r²SCAN predicts that Al5As3S3(0 1 0) [Pmm2] has a specific surface energy of 0.8 J/m2.

r²SCAN gives a (1 0 0)-oriented surface of scandium iridium germanide ScIrGe [Pnma] a specific surface energy of 1.8 J/m2.

r²SCAN predicts that a (1 0 0)-oriented surface of Li-Zr-In compound LiZrIn6 [P4/mmm] has a specific surface energy of 0.7 J/m2.

r²SCAN gives a (0 0 1)-oriented surface of titanium tantalum carbide Ti3Ta2C4 [C2/m] a specific surface energy of 2.7 J/m2.

r²SCAN predicts that the (013) surface of InSi3C3N [Pm] (remark: may be polar) has a specific surface energy of 2.2 J/m2.

r²SCAN gives a (0 1 1)-oriented surface of Ti-Fe-Al compound TiFe14Al [Cmmm] a specific surface energy of 2.4 J/m2.

GGA-PBEsol predicts that β-Nb2N(10-11) [P-31m] has a specific surface energy of 2.9 J/m2.

r²SCAN predicts that Ga2AlAsTe3(0 0 1) [Cm] has a specific surface energy of 0.4 J/m2.

r2SCAN+rVV10 gives a (1 0 1)-oriented surface of Li-Ir-In compound Li3IrIn4 [I4/mmm] a specific surface energy of 0.9 J/m2.

r²SCAN predicts that Ba3(BO3)P(10-12) [P63/mmc] has a specific surface energy of 0.7 J/m2.

r²SCAN predicts that the (010) surface of orthorhombic MgGeN2 [Pna21] has a specific surface energy of 1.9 J/m2.

r²SCAN gives a (1 0 0)-oriented surface of magnesium scandium oxide MgSc2O4 [Cmce] (remark: perhaps lowered by a distortion) a specific surface energy of 2.6 J/m2.

r²SCAN gives Ba2CuGeSi2(0 1 1) [Fmmm] a specific surface energy of 0.8 J/m2.

r2SCAN+rVV10 predicts that Y2SiTe(0 0 1) [I41/amd] has a specific surface energy of 0.8 J/m2.

r²SCAN gives orthorhombic Sc2W3O12(0 1 1) (remark: perhaps lowered by a distortion) a specific surface energy of 0.6 J/m2.

r²SCAN gives a (14-50)-oriented surface of Ag-In compound Ag6In [R-3] a specific surface energy of 0.9 J/m2.

r2SCAN+rVV10 predicts that a (10-11)-oriented surface of bismuth scandium sulfide Bi3ScS6 [R-3] has a specific surface energy of 0.5 J/m2.

r2SCAN+rVV10 predicts that a (1 0 0)-oriented surface of barium lanthanum copper selenide BaLaCuSe3 [Pnma] (remark: perhaps lowered by a distortion) has a specific surface energy of 0.7 J/m2.

r²SCAN predicts that KMgAsO4(1 0 0) [Pna21] (remark: perhaps lowered by a distortion) has a specific surface energy of 0.6 J/m2.

r²SCAN predicts that the (100) surface of PtAg8 [I4/mmm] has a specific surface energy of 1.1 J/m2.

r²SCAN predicts that a (0 1 0)-oriented surface of scandium gallium oxide Sc4GaO [Cmcm] (remark: perhaps lowered by a distortion) has a specific surface energy of 1.5 J/m2.

r²SCAN predicts that a (0 1 0)-oriented surface of scandium nickel germanide Sc9Ni5Ge8 [Immm] (spin polarization neglected) has a specific surface energy of 1.6 J/m2.

r2SCAN+rVV10 gives wurtsalt ZnZrN2(10-12) a specific surface energy of 1.7 J/m2.

r²SCAN gives a (0 6 1)-oriented surface of Sc-Cu-Al compound Sc2Cu3Al5 [Cmc21] a specific surface energy of 1.6 J/m2.